{"formula": "SnPbCd2Br4I4", "sg": "P-1", "xc": "r²SCAN+rVV10+SOC", "remark": "doubtful: it includes the strain energy of another functional's geometry", "formation energy [eV/atom]": -1.01}
{"formula": "Ta4W3Mo4", "sg": "C2/m", "xc": "HSE06", "remark": "doubtful: it includes the strain energy of another functional's geometry", "formation energy [eV/atom]": -0.10}
{"formula": "BaIrO5", "sg": "No. 2", "xc": "PBEsol", "formation energy [eV/atom]": -1.26}
{"formula": "MgPd3P", "sg": "No. 11", "xc": "r²SCAN+rVV10", "formation energy [eV/atom]": -0.57}
{"formula": "BaSr3Se3Te", "sg": "Immm", "xc": "PET-OMAD-S (machine-learned potential)", "formation energy [eV/atom]": -1.94}
{"formula": "SrMg2SnSi", "sg": "I4mm", "xc": "LDA", "formation energy [eV/atom]": -0.44}
{"formula": "ZnPb3Se4", "sg": "No. 221", "xc": "MACE-MPA-0 (machine-learned potential)", "formation energy [eV/atom]": -0.43}
{"formula": "K3RbAuBr2Cl", "sg": "Pm", "xc": "rVV10", "remark": "doubtful: it includes the strain energy of another functional's geometry", "formation energy [eV/atom]": -1.60}
{"formula": "SrGaSiH", "sg": "No. 156", "xc": "HSE06", "remark": "doubtful: it includes the strain energy of another functional's geometry", "formation energy [eV/atom]": -0.46}
{"formula": "Pd4Cu3Al2", "sg": "No. 164", "xc": "PBEsol", "formation energy [eV/atom]": -0.54}
{"formula": "In3Al2Ga2P2As5", "sg": "No. 8", "xc": "PBEsol", "formation energy [eV/atom]": -0.30}
{"formula": "Rb3LaCl6", "sg": "No. 12", "xc": "PBEsol", "formation energy [eV/atom]": -2.19}
{"formula": "Ge2PN3", "sg": "No. 4", "xc": "WC", "remark": "doubtful: it includes the strain energy of another functional's geometry", "formation energy [eV/atom]": 0.25}
{"formula": "In4Cu4BiSb3", "sg": "No. 215", "xc": "BEEF-vdW", "remark": "doubtful: it includes the strain energy of another functional's geometry", "formation energy [eV/atom]": 0.09}
{"formula": "GaAlNSb", "sg": "Cc", "xc": "r²SCAN+SOC", "remark": "doubtful: it includes the strain energy of another functional's geometry", "formation energy [eV/atom]": -0.34}
{"formula": "Ca2Au2Cu", "sg": "Immm", "xc": "MACE-MPA-0 (machine-learned potential)", "formation energy [eV/atom]": -0.59}
{"formula": "La3Ni3Ge2", "sg": "No. 63", "xc": "r2SCAN", "formation energy [eV/atom]": -0.57}
{"formula": "Y6AlTe2", "sg": "No. 189", "xc": "LDA", "remark": "doubtful: it includes the strain energy of another functional's geometry", "formation energy [eV/atom]": -0.73}
{"formula": "MgRh6SiAs3", "sg": "P-6m2", "xc": "PET-OMAD-S (machine-learned potential)", "formation energy [eV/atom]": -0.66}
{"formula": "HfSTe", "sg": "P3m1", "xc": "HSE06+D3(BJ)", "remark": "doubtful: it includes the strain energy of another functional's geometry", "formation energy [eV/atom]": -1.40}
{"formula": "Ta3NbC2N2", "sg": "No. 187", "xc": "PBEsol", "formation energy [eV/atom]": -0.80}
{"formula": "BaYCuSe3", "sg": "P21/m", "xc": "PBEsol", "formation energy [eV/atom]": -1.59}
{"formula": "RuRhPtAl3", "sg": "No. 38", "xc": "LDA", "remark": "doubtful: it includes the strain energy of another functional's geometry", "formation energy [eV/atom]": -0.99}
{"formula": "CdHgGeSiP4", "sg": "No. 82", "xc": "LDA", "formation energy [eV/atom]": -0.11}